First-principles data

compound; system; method; remark; binding energy of the Mo 3d5/2 photoemission line (zero at the Fermi level, calibrated using one measured line) [eV]; Mo 3d5/2 BE shift from the substrate signal [eV]; Mo 3d5/2 initial-state shift vs. the substrate line [eV]; core-hole screening contribution to the Mo 3d5/2 BE shift relative to the substrate signal [eV]
clean Mo(110); "surface Mo atom (bonded to 10 Mo, and to Cl and Sn of the adsorbate; 0.1 Å above the adsorbate-free surface's top heavy atom; one of 3 alike) beside reacted SnCl4 (split into Sn (on Mo) and 4 × Cl (on Mo)), adsorption density 0.89 nm⁻²"; r²SCAN ΔSCF on r²SCAN+rVV10 geometries; "its lab check passed, but had no case like this; other products may be lower"; 227.82; -0.07; 0.03; -0.10